Task: estimate the r2SCAN with HSE06 band edges result for the AlGaN₂(000-1)/PdGa₅ interface (remark: this method failed its lab check).
Answer: Φ_Bn 2.02 eV and Φ_Bp 2.17 eV

Q: What does r2SCAN with HSE06 band edges give for the Si(111)/Ca₅Si₃ interface, with Zn segregated at the interface (remark: this method failed its lab check)?
A: The Φ_Bn is 0.59 eV and the Φ_Bp is 0.53 eV.

Q: What does r2SCAN with HSE06 band edges give for Pt2Si on Si(001), with segregated Ga (remark: this method failed its lab check)?
A: The Φ_Bn is 0.70 eV and the Φ_Bp is 0.41 eV.

Q: What does r2SCAN+rVV10 with HSE06 band edges give for Mg₂V₂O₇(010) contacted by Ti(0001) (remark: this method failed a lab check: a barrier's change between two metals on one substrate)?
A: The Φ_Bn is 0.38 eV and the Φ_Bp is 3.84 eV.

Q: What does r2SCAN with HSE06 band edges give for the GaP(001)/HfW₂ interface (remark: this method failed its lab check)?
A: The Φ_Bn is 1.01 eV and the Φ_Bp is 1.23 eV.

Q: What does r2SCAN with HSE06 band edges give for the InAlP₂(110)/MoSi₂ interface (remark: this method failed a lab check: a barrier's change between two contacts on one III–V crystal; this method failed a lab check: a barrier's change between two nitrides or other such compounds on Si or Ge)?
A: The Φ_Bn is 1.00 eV and the Φ_Bp is 1.23 eV.

Q: What does r2SCAN with HSE06 band edges give for the 6H-SiC(000-1)/Ti₅Sn₃ interface (remark: this method failed its lab check)?
A: The Φ_Bn is 1.09 eV and the Φ_Bp is 1.82 eV.

Task: estimate the r2SCAN with HSE06 band edges result for YRh5 on InGaP2(001) (remark: this method failed its lab check).
Answer: Φ_Bn 0.85 eV and Φ_Bp 0.88 eV

Q: What does r2SCAN with HSE06 band edges give for Mo3Ga on c-BN(001) (remark: this method failed its lab check)?
A: The Φ_Bn is 3.83 eV and the Φ_Bp is 1.95 eV.

Task: estimate the r2SCAN+rVV10 with HSE06 band edges result for GaSb(100) contacted by NbIr(110) (remark: this method failed a lab check: a barrier's change between two metals on one substrate).
Answer: Φ_Bn 0.60 eV and Φ_Bp 0.01 eV

Q: What does r2SCAN with HSE06 band edges give for W on ZnSe(110) (remark: this method failed a lab check: a barrier's change between two contacts on one III–V crystal; this method failed a lab check: a barrier's change between two nitrides or other such compounds on Si or Ge)?
A: The Φ_Bn is 0.65 eV and the Φ_Bp is 1.64 eV.

Task: estimate the r2SCAN+rVV10 with HSE06 band edges result for Fm-3m LaH2(110) on P63/mmc LaSeF(10-10) (remark: this method failed a lab check: a barrier's change between two metals on one substrate).
Answer: Φ_Bn -0.19 eV and Φ_Bp 2.64 eV

Q: What does r2SCAN+rVV10 with HSE06 band edges give for YF₃(010) contacted by ScGe(111) (remark: this method failed a lab check: a barrier's change between two metals on one substrate)?
A: The Φ_Bn is 3.06 eV and the Φ_Bp is 7.26 eV.

Q: What does r2SCAN+rVV10 with HSE06 band edges give for ScPO₄(110) contacted by TaB(010) (remark: this method failed a lab check: a barrier's change between two metals on one substrate)?
A: The Φ_Bn is 1.52 eV and the Φ_Bp is 5.19 eV.

Task: estimate the r2SCAN+rVV10 with HSE06 band edges result for SrTiO₃(100) contacted by Ru(10-10) (remark: this method failed a lab check: a barrier's change between two metals on one substrate).
Answer: Φ_Bn 0.65 eV and Φ_Bp 2.69 eV
Experiment gives Ru on SrTiO3 a Schottky barrier for electrons of 1.5 eV (film, approximate, internal photoemission).

Task: estimate the r2SCAN with HSE06 band edges result for TiCr2 on β-Ga2O3(001) (remark: this method failed its lab check).
Answer: Φ_Bn 0.06 eV and Φ_Bp 4.12 eV

Task: estimate the r2SCAN with HSE06 band edges result for the AlN(10-10)/Ga interface (remark: this method failed its lab check).
Answer: Φ_Bn 2.35 eV and Φ_Bp 3.26 eV

Q: What does r2SCAN+rVV10 with HSE06 band edges give for Cmcm Pd3S(001) on P21/c XeF3(010) (remark: this method failed a lab check: a barrier's change between two metals on one substrate)?
A: The Φ_Bn is 1.97 eV and the Φ_Bp is 2.26 eV.

Task: estimate the r2SCAN+rVV10 with HSE06 band edges result for the single-layer SnO/Pt(111) interface (remark: this method failed a lab check: a barrier's change between two contacts, against spectra).
Answer: Φ_Bn 1.753 eV and Φ_Bp 2.236 eV

Task: estimate the r2SCAN+rVV10 with HSE06 band edges result for InN(10-10) contacted by Gd₂BiO₂(101) (remark: this method failed a lab check: a barrier's change between two metals on one substrate; 4f levels left out).
Answer: Φ_Bn -0.68 eV and Φ_Bp 1.36 eV

Q: What does r2SCAN+rVV10 with HSE06 band edges give for RuGe(100) contacted by Pb(100) (remark: this method failed a lab check: a barrier's change between two metals on one substrate)?
A: The Φ_Bn is 0.35 eV and the Φ_Bp is 0.20 eV.

Task: estimate the r2SCAN with HSE06 band edges result for the ZnO(10-10)/ErSi interface (remark: this method failed its lab check; 4f levels left out).
Answer: Φ_Bn -0.32 eV and Φ_Bp 2.82 eV

Q: What does r2SCAN with HSE06 band edges give for the 3C-SiC(001)/V₃Pd interface (remark: this method failed its lab check)?
A: The Φ_Bn is 0.21 eV and the Φ_Bp is 2.02 eV.

Q: What does r2SCAN+rVV10 with HSE06 band edges give for monolayer PdSe2 on Au(111) (remark: this method failed a lab check: a barrier's change between two contacts, against spectra)?
A: The Φ_Bn is 0.869 eV and the Φ_Bp is 1.376 eV.

Task: estimate the r2SCAN with HSE06 band edges result for the Ga₂AsP(001)/LaPd₃ interface (remark: this method failed its lab check).
Answer: Φ_Bn 1.02 eV and Φ_Bp 0.78 eV

Task: estimate the r2SCAN with HSE06 band edges result for the Si(001)/NiSi₂ interface, with Pd segregated at the interface (remark: this method failed its lab check).
Answer: Φ_Bn 0.50 eV and Φ_Bp 0.61 eV

Q: What does HSE give for Ga substituting for Si at the TiSi(111)/Si(001) interface (areal density 1.12 × 10¹⁴ cm⁻²) (remark: an idealized interface; the same calculation in r2SCAN failed its lab check)?
A: The barrier height for electrons (Φ_B,n) is 0.55 eV and the hole barrier height is 0.60 eV.

Q: What does r2SCAN+rVV10 with HSE06 band edges give for P4/mmm NbRu(101) on Ia-3 Mg3P2(110) (remark: this method failed a lab check: a barrier's change between two metals on one substrate)?
A: The Φ_Bn is 0.11 eV and the Φ_Bp is 2.12 eV.

Task: estimate the r²SCAN result for Y substituting for Ti at the Ti₅Si₃(10-11)/Si(001) interface (areal density 1.69 × 10¹⁴ cm⁻²) (remark: an idealized interface; this method failed its lab check).
Answer: barrier height for electrons (Φ_B,n) 0.06 eV and hole barrier height 0.72 eV

Task: estimate the r2SCAN with hybrid band edges result for the a-MgO/single-layer WSe₂ interface (remark: a learned potential made the glass; this method failed its lab check).
Answer: electron barrier height 2.103 eV and hole barrier height 1.795 eV

Q: What does r2SCAN with HSE06 band edges give for the Ga₂AsP(001)/Cu interface (remark: this method failed a lab check: a barrier's change between two contacts on one III–V crystal; this method failed a lab check: a barrier's change between two nitrides or other such compounds on Si or Ge)?
A: The Φ_Bn is 1.09 eV and the Φ_Bp is 0.72 eV.

Q: What does r2SCAN+rVV10 with HSE06 band edges give for Cr(110) on a LaScO₃(001) (orthorhombic perovskite type) substrate?
A: The Φ_Bn is 1.24 eV.